DFT results

DFT-r2SCAN gives Cu3Ag4 (I4mm) a ratio of absorption cross-section to particle volume for a small sphere suspended in water at wavelengths of 400 to 700 nm of 34 μm²/μm³ and a ratio of absorption cross-section to particle volume for a small sphere suspended in water at wavelengths of 700 to 1350 nm of 0.62 μm²/μm³. DFT-r2SCAN gives Sr₂Cu₂TeSF₂ (P4mm) a r2SCAN gap without SOC of 1.67 eV. DFT-r2SCAN predicts that ZrCuAgIn (F-43m) has a position of the reflectivity dip of 410 nm and a reflectivity at the dip wavelength of 38 %. DFT-r2SCAN gives CeAgSn (P63mc) a ρλ along the worst axis of 814 ×10⁻¹⁶ Ω m². r2SCAN+rVV10 gives La₂AuN (Pnma) a density of states at the Fermi level of 0.47 per eV per atom. r2SCAN+U shifted to the HSE06 gap predicts that Sr₅Fe₃F₁₉ (Cc) has a principal index of refraction at λ = 589 nm with vibration direction 3° from c of 1.52, a n (E ∥ b, λ = 589 nm) of 1.54 and a refractive index at 589 nm nearly parallel to a* of 1.54. r2SCAN+rVV10 predicts that Cs2Tb6N2Te7 (C2/m) has a Cs 5p orbital occupancy per atom of 6.0, a DOS-weighted average of E − E_VBM over occupied Cs 5p states of -8.83 eV, a Tb 5d orbital occupancy per atom of 1.8, a DOS-weighted average of E − E_VBM over occupied Tb 5d states of -2.52 eV, a N 2p orbital occupancy per atom of 4.0 and a DOS-weighted average of E − E_VBM over occupied N 2p states of -2.23 eV. DFT-r2SCAN gives NbPd₆Pt₂ (C2/m) a formation energy of -0.34 eV per atom. r2SCAN+rVV10 predicts that LiCe₂Br₈ (C2/m) has a net magnetization of 0.00 μ_B/atom. DFT-r2SCAN predicts that ZrPd₉Cu₂ (P4/mmm) has a bare intraband plasma frequency ħω_p of 3.73 eV, an unscreened plasma energy (minimum over polarisation directions) of 3.58 eV, a lowest bulk plasmon energy of 8.50 eV, a plasmonic quality factor −ε1/ε2 at 633 nm of 0.26, a total solar absorptance of an opaque surface of 35 % and a visible light transmittance of a 10 nm film of 20 %. r2SCAN+rVV10 predicts that C₁₂H₂₀N₆O₈S₂Zn (C2/m) has an avg. Bader charge (Zn) of 1.44 e, an avg. Bader charge (C) of 0.40 e, an avg. Bader charge (O) of -0.95 e, an avg. Bader charge (N) of -0.94 e, an avg. Bader charge (H) of 0.33 e and an avg. Bader charge (S) of 0.17 e. r2SCAN+U gives Mn₂FeMoO₆ (P1) an electron DOS effective mass of 2.9 m₀, an effective conduction band density of states (300 K) of 1.2e+20 per cm³, an energy of the next same-spin conduction band above the lowest conduction band of 0.11 eV, an exchange splitting between the conduction band minima of the two spin channels of 0.87 eV, an effective mass of a hole (m*h) of 3.7 m₀ and a density-of-states mass md* for holes of 3.4 m₀. DFT-HSE06 gives C₁₂H₁₁BrN₂O₂S (P1̄) a calculated Eg^dir of 2.78 eV and a calculated energy gap including spin-orbit interaction of 2.77 eV. DFT-r2SCAN predicts that La₆RuZn₂ (Amm2) has a La-5d N(EF) per eV per La atom of 1.10, a La-4f N(EF) per eV per La atom of 0.11, a Ru-4d N(EF) per eV per Ru atom of 0.37 and a Zn-3d N(EF) per eV per Zn atom of 0.011. DFT-r2SCAN predicts that Tl₃Mg₂PaS₆ (C2/m) has an electric field gradient Vzz at Mg of 0.176 ×10²¹ V/m², a ηQ(Mg) of 0.31, an absolute value of the nuclear quadrupole coupling constant of magnesium of 0.846 MHz, a highest-frequency Mg NQR line of 0.249 MHz, an electric field gradient Vzz at Pa of 9.04 ×10²¹ V/m² and a ηQ(Pa) of 0.07. DFT-r2SCAN predicts that Li3Tb2DyS6 (C2/m) has a formation energy of -2.12 eV per atom. DFT-r2SCAN gives full-Heusler Ni₂HfSn a CIE L* of 72, an a* of -2, a color parameter b* of 1 and a C* value in CIELAB color space of 2. DFT-r2SCAN predicts that Mg2CuAu (Fm-3m) has a ratio of absorption cross-section to particle volume for a small sphere suspended in water at wavelengths of 400 to 700 nm of 10 μm²/μm³ and a ratio of absorption cross-section to particle volume for a small sphere suspended in water at wavelengths of 700 to 1350 nm of 2.8 μm²/μm³. r2SCAN+rVV10 gives Ta₃MoS₈ (Cm) a Ta 5d orbital occupancy per atom of 3.8, a Mo 4d orbital occupancy per atom of 5.1, a molybdenum 4d band centre (filled states only, Fermi level at zero) of -2.89 eV, a S 3p orbital occupancy per atom of 4.4 and a sulfur 3p band centre (filled states only, Fermi level at zero) of -3.20 eV. r2SCAN+U gives Li3Cr2TiO6 (P-1) an absolute value of the nuclear quadrupole coupling constant of titanium of 33.9 MHz and a highest-frequency Ti NQR line of 7.18 MHz. DFT-HSE06 gives SrAuScTe₃ (P2₁/m) a calculated band gap of 0.69 eV. DFT-r2SCAN gives Ce4Si3S12 (R3c) an avg. Bader charge (Ce) of 1.95 e, an avg. Bader charge (Si) of 2.71 e and an avg. Bader charge (S) of -1.33 e. DFT-r2SCAN gives RbCuZnF6 (Imma) an electron DOS effective mass of 3.5 m₀, an effective conduction band density of states (300 K) of 1.6e+20 per cm³, an energy of the next same-spin conduction band above the lowest conduction band of 0.00 eV, an effective mass of a hole (m*h) of 2.3 m₀, a density-of-states mass md* for holes of 2.8 m₀ and an effective DOS Nv (T = 300 K) of 1.2e+20 per cm³. DFT-r2SCAN predicts that CrRh₅Al₄ (P4/mmm) has an average QTAIM atomic volume of Cr of 10.8 Å3, an average QTAIM atomic volume of Rh of 20.6 Å3 and an average QTAIM atomic volume of Al of 4.9 Å3.